Pr-Zn-Sn compound Pr2Zn5Sn (space group Cmcm, no. 63) | DFT-r2SCAN | Drude plasma energy ħΩ_p: 2.93 eV | Fermi-surface rms average of v_F: 4.03 ×10⁵ m/s | ρλ: 26.2 ×10⁻¹⁶ Ω m² | ω_p,min: 1.89 eV | largest intraband plasma frequency: 3.78 eV | ρλ product along the best axis: 15.9 ×10⁻¹⁶ Ω m²
La3PtSi3 (lanthanum platinum silicide) (space group Imm2, no. 44) | DFT-r2SCAN | Drude plasma energy ħΩ_p: 1.80 eV | Fermi-surface rms average of v_F: 2.33 ×10⁵ m/s | ρλ: 39.5 ×10⁻¹⁶ Ω m² | ω_p,min: 0.86 eV | largest intraband plasma frequency: 2.30 eV | ρλ product along the best axis: 25.4 ×10⁻¹⁶ Ω m²
WP2 (tungsten diphosphide) (space group Cmc21, no. 36) | DFT-r2SCAN | Drude plasma energy ħΩ_p: 2.40 eV | Fermi-surface rms average of v_F: 4.32 ×10⁵ m/s | ρλ: 41.4 ×10⁻¹⁶ Ω m² | ω_p,min: 2.05 eV | largest intraband plasma frequency: 2.63 eV | ρλ product along the best axis: 30.7 ×10⁻¹⁶ Ω m²
La-Ni compound La5Ni2 (space group C2/c, no. 15) | DFT-r2SCAN | Drude plasma energy ħΩ_p: 1.85 eV | Fermi-surface rms average of v_F: 1.90 ×10⁵ m/s | ρλ: 29.6 ×10⁻¹⁶ Ω m² | ω_p,min: 1.71 eV | largest intraband plasma frequency: 2.00 eV | ρλ product along the best axis: 26.1 ×10⁻¹⁶ Ω m²
La2Rh4ZnSb3 (lanthanum rhodium zinc antimonide) (space group P-4m2, no. 115) | DFT-r2SCAN | Drude plasma energy ħΩ_p: 3.09 eV | Fermi-surface rms average of v_F: 4.08 ×10⁵ m/s | ρλ: 22.2 ×10⁻¹⁶ Ω m² | ω_p,min: 1.93 eV | largest intraband plasma frequency: 3.53 eV | ρλ product along the best axis: 17.2 ×10⁻¹⁶ Ω m²
Lu-Rh-Al compound LuRhAl (space group Pnma, no. 62) | DFT-r2SCAN | Drude plasma energy ħΩ_p: 3.81 eV | Fermi-surface rms average of v_F: 4.45 ×10⁵ m/s | ρλ: 16.1 ×10⁻¹⁶ Ω m² | ω_p,min: 2.22 eV | largest intraband plasma frequency: 4.93 eV | ρλ product along the best axis: 9.70 ×10⁻¹⁶ Ω m²
Ti-Nb-Al compound Ti3NbAl2 (space group P-3m1, no. 164) | DFT-r2SCAN | Drude plasma energy ħΩ_p: 2.88 eV | Fermi-surface rms average of v_F: 2.24 ×10⁵ m/s | ρλ: 14.5 ×10⁻¹⁶ Ω m² | ω_p,min: 2.65 eV | largest intraband plasma frequency: 3.28 eV | ρλ product along the best axis: 11.4 ×10⁻¹⁶ Ω m²
La6As3P2O (space group C2/m, no. 12) | r2SCAN+rVV10 | Drude plasma energy ħΩ_p: 2.78 eV | Fermi-surface rms average of v_F: 6.16 ×10⁵ m/s | ρλ: 39.6 ×10⁻¹⁶ Ω m² | ω_p,min: 2.59 eV | largest intraband plasma frequency: 2.90 eV | ρλ product along the best axis: 35.7 ×10⁻¹⁶ Ω m²
Sr3Pd2Sn3 (space group C2/m) | DFT-r2SCAN | Drude plasma energy ħΩ_p: 3.50 eV | Fermi-surface rms average of v_F: 5.02 ×10⁵ m/s | ρλ: 22.5 ×10⁻¹⁶ Ω m² | ω_p,min: 2.46 eV | largest intraband plasma frequency: 4.21 eV | ρλ product along the best axis: 17.9 ×10⁻¹⁶ Ω m²
Ti-V-Rh compound TiVRh2 (space group Amm2, no. 38) | DFT-r2SCAN | Drude plasma energy ħΩ_p: 3.32 eV | Fermi-surface rms average of v_F: 3.42 ×10⁵ m/s | ρλ: 18.1 ×10⁻¹⁶ Ω m² | ω_p,min: 2.76 eV | largest intraband plasma frequency: 4.16 eV | ρλ product along the best axis: 12.4 ×10⁻¹⁶ Ω m²
ScMoSi (scandium molybdenum silicide) (space group Pnma, no. 62) | DFT-r2SCAN | Drude plasma energy ħΩ_p: 2.91 eV | Fermi-surface rms average of v_F: 3.33 ×10⁵ m/s | ρλ: 20.5 ×10⁻¹⁶ Ω m² | ω_p,min: 2.32 eV | largest intraband plasma frequency: 3.42 eV | ρλ product along the best axis: 14.2 ×10⁻¹⁶ Ω m²
La5IrSe4 (lanthanum iridium selenide) (space group I4/mmm, no. 139) | r2SCAN+rVV10 | Drude plasma energy ħΩ_p: 3.05 eV | Fermi-surface rms average of v_F: 4.00 ×10⁵ m/s | ρλ: 25.1 ×10⁻¹⁶ Ω m² | ω_p,min: 1.87 eV | largest intraband plasma frequency: 3.49 eV | ρλ product along the best axis: 20.4 ×10⁻¹⁶ Ω m²
In2Se (diindium selenide) (space group Cmcm, no. 63) | r2SCAN+rVV10 | Drude plasma energy ħΩ_p: 3.84 eV | Fermi-surface rms average of v_F: 8.18 ×10⁵ m/s | ρλ: 29.2 ×10⁻¹⁶ Ω m² | ω_p,min: 2.96 eV | largest intraband plasma frequency: 4.53 eV | ρλ product along the best axis: 22.9 ×10⁻¹⁶ Ω m²
Fe2ThSiC (space group Cmcm, no. 63) | DFT-r2SCAN | Drude plasma energy ħΩ_p: 1.06 eV | Fermi-surface rms average of v_F: 2.30 ×10⁵ m/s | ρλ: 108 ×10⁻¹⁶ Ω m² | ω_p,min: 0.87 eV | largest intraband plasma frequency: 1.24 eV | ρλ product along the best axis: 84.5 ×10⁻¹⁶ Ω m²
Cs2Ag2Cl5 (cesium silver chloride) (space group P4/mmm, no. 123) | r2SCAN+rVV10 | Drude plasma energy ħΩ_p: 2.31 eV | Fermi-surface rms average of v_F: 6.15 ×10⁵ m/s | ρλ: 57.7 ×10⁻¹⁶ Ω m² | ω_p,min: 0.13 eV | largest intraband plasma frequency: 2.83 eV | ρλ product along the best axis: 38.5 ×10⁻¹⁶ Ω m²
Pr-Pt-In compound Pr2Pt2In (space group P4/mbm, no. 127) | DFT-r2SCAN | Drude plasma energy ħΩ_p: 4.00 eV | Fermi-surface rms average of v_F: 4.77 ×10⁵ m/s | ρλ: 16.1 ×10⁻¹⁶ Ω m² | ω_p,min: 3.83 eV | largest intraband plasma frequency: 4.33 eV | ρλ product along the best axis: 15.1 ×10⁻¹⁶ Ω m²